First-principles data

| Crystal | Case | Theory | Remark | Result |
|---|---|---|---|---|
| gaseous TeCl | name: tellurium monochloride | PBE0-D3(BJ)//ωB97X-D3(BJ) | not checked against measurements | ionisation energy (vertical) 8.88 eV; adiabatic IE 8.83 eV; vertical EA 2.13 eV; vertical detachment energy (VDE) of the anion 2.32 eV |
| gaseous PbMe | name: methyllead | B2GP-PLYP-D3(BJ)//ωB97X-D3(BJ) | not checked against measurements | ionisation energy (vertical) 6.74 eV; adiabatic IE 6.73 eV; vertical EA 0.56 eV; adiabatic electron affinity EA_ad 0.60 eV; vertical detachment energy (VDE) of the anion 0.62 eV |
| gaseous Ge(O)Me2 | name: dimethyloxogermanium | r2SCAN-D4//ωB97X-D3(BJ) | not checked against measurements | ionisation energy (vertical) 8.97 eV; adiabatic IE 8.70 eV; adiabatic electron affinity EA_ad 0.78 eV; vertical detachment energy (VDE) of the anion 1.60 eV |
| gaseous SeH(NMe2) | name: (dimethylamido)hydridoselenium | r2SCAN-D4//ωB97X-D3(BJ) | not checked against measurements | ionisation energy (vertical) 8.70 eV; adiabatic IE 7.49 eV; EA_ad (anion is a loosely bound fragment complex) 0.73 eV; vertical electron detachment energy of the weakly bound anionic fragment complex 2.54 eV |